DFT results

| compound | space group | method | result |
|---|---|---|---|
| Cd3Te2Se | Cmc21, orthorhombic | HSE06 | computed minimum vertical gap between the valence and conduction bands 1.57 eV |
| double perovskite Ba2YSbO6 | Fm-3m | r2SCAN | crystallographic density Dx 6.42 g/cc; energy relative to the most stable decomposition products -109 meV/atom; energy of cohesion 5.71 eV atom⁻¹ |